25.8TiO2·12.4Ta2O5·61.8TeO2 glass; r2SCAN+rVV10 (remark: a learned potential made the glass); ⟨Z*⟩ of O: -2.40 e; ⟨Z*⟩ of Ta: 6.59 e; ⟨Z*⟩ of Te: 4.47 e; ⟨Z*⟩ of Ti: 5.05 e
70SiO2·30CaO glass; r2SCAN+rVV10 (remark: a learned potential made the glass); ⟨Z*⟩ of Ca: 2.33 e; ⟨Z*⟩ of O: -1.69 e; ⟨Z*⟩ of Si: 3.14 e
amorphous Al80B20 oxide; r2SCAN+rVV10 (remark: a learned potential made the glass); ⟨Z*⟩ of Al: 2.79 e; ⟨Z*⟩ of B: 2.23 e; ⟨Z*⟩ of O: -1.79 e
23.5Y2O3·44.4ZnO·32.1SiO2 glass; r2SCAN+rVV10 (remark: a learned potential made the glass); ⟨Z*⟩ of O: -2.04 e; ⟨Z*⟩ of Si: 3.16 e; ⟨Z*⟩ of Y: 3.70 e; ⟨Z*⟩ of Zn: 2.01 e
amorphous La42Ta31Ge27 oxide; r2SCAN+rVV10 (remark: a learned potential made the glass); ⟨Z*⟩ of Ge: 3.52 e; ⟨Z*⟩ of La: 4.24 e; ⟨Z*⟩ of O: -2.26 e; ⟨Z*⟩ of Ta: 5.37 e
amorphous Sb23As7Ge7Te63; r2SCAN+rVV10 (remark: a learned potential made the glass); ⟨Z*⟩ of As: 0.89 e; ⟨Z*⟩ of Ge: 2.24 e; ⟨Z*⟩ of Sb: 3.60 e; ⟨Z*⟩ of Te: -1.65 e
55.1HfO2·32.6TiO2·12.4Al2O3 glass; r2SCAN+rVV10 (remark: a learned potential made the glass); ⟨Z*⟩ of Al: 3.14 e; ⟨Z*⟩ of Hf: 5.07 e; ⟨Z*⟩ of O: -2.40 e; ⟨Z*⟩ of Ti: 4.71 e
amorphous Al75Sc25 oxide; r2SCAN+rVV10 (remark: a learned potential made the glass); ⟨Z*⟩ of Al: 2.80 e; ⟨Z*⟩ of O: -1.99 e; ⟨Z*⟩ of Sc: 3.52 e